r²SCAN gives a substitutional Co impurity at the Tl site (Co_Tl) in La2 Na1 Te4 Tl1 (P2/m) (site fraction 1/4) a net spin magnetization integrated over the cell of 2 μ_B and a maximum site-projected spin moment of 1.896 μ_B.
TM predicts that Ga substituting for Si (5-fold site) in Sr2Pd4ZnSi3 (P-4m2) (6.67% Ga) has a mean density of states in a window of roughly ±0.4 eV centred on EF of 0.512 states/eV per atom.
HSE predicts that a neutral Sc-on-Y antisite in YSc2Pd4In (R-3m) (32-atom cell, from the pure elements) (remark: doubtful: it includes the strain energy of another functional's geometry) has a defect formation energy of -0.29 eV.
HSEsol predicts that titanium(III) sulfide (Ti2S3) (P-31c) has a mean density of states in a window of roughly ±0.4 eV centred on EF of 0.365 states/eV per atom.
GGA-PBEsol predicts that Co3 Sn4 (R-3m) has an atomic volume of 17.6 Å³/atom.
PBEsol+DMFT predicts that Cr1 Cu3 Pd3(0001) (P63/m) (4.4 Å slab) (remark: not the ground state) has a long-time d-shell moment in the paramagnet (maximum over sites) of 4.411 μ_B and a largest instantaneous d-electron local moment of 4.483 μ_B.
HSEsol gives Al1 P3 Si1(100) (Pnma) (8.8 Å slab) (remark: doubtful: the cells may differ in a second way, such as a distortion that only some of them made, so their differences needn't come from the stated change) an IP of 5.25 eV.
HSE predicts that neutral Zn on the Ag site (Zn_Ag) in Ag2 Al2 Zn3 (C2/m) (28-atom supercell) has a mean density of states in a window of roughly ±0.4 eV centred on EF of 0.274 states/eV per atom.
HSE gives a substitutional Hf impurity at the Ti site (Hf_Ti) (13-fold site) in Fe1 In2 Ti6 (P-62m) (site fraction 1/18) a mean density of states in a window of roughly ±0.4 eV centred on EF of 0.718 states/eV per atom.
AM05 predicts that the (100) surface of PtPd3Ni4 (I4/mmm) (9.4 Å film) has a magnetization M of 0.56 μB per atom.
HISS gives a two-dimensional (2D) nanosheet of strontium iodide (SrI2) (R-3m) (2 monolayers) a CBM effective mass of 0.55 m_0.
rev-vdW-DF2 predicts that a substitutional S impurity at the Se site (S_Se) (site 4 of 4) in Mo1 Se8 W3 (P-6m2) (site fraction 1/24) has a substitution energy E_sub of -0.61 eV.
PBEsol+SOC predicts that In1 Np2 Pd2(100) (P4/mbm) (7.5 Å slab) (remark: not the ground state) has a magnetization M of 1.47 μB per atom.
GGA-PBEsol predicts that a substitutional Cd impurity at the In site (Cd_In) (site 1 of 2) in B1 In4 Sb5 (Cm) (site fraction 1/12) has a mean density of states in a window of roughly ±0.4 eV centred on EF of 0.193 states/eV per atom.
PET-OMAD-S (machine-learned potential) predicts that the neutral Cd vacancy (V_Cd) (site 4 of 4) in Cd4 Hg2 Se5 Te1 (Cm) (pure-element reservoirs, 36-atom supercell) has a defect formation energy of 2.57 eV.
MACE-MPA-0 (machine-learned potential) predicts that Cd1 Mg2 Se4 Zn1 (Cm) has an atomic volume of 27.0 Å³/atom.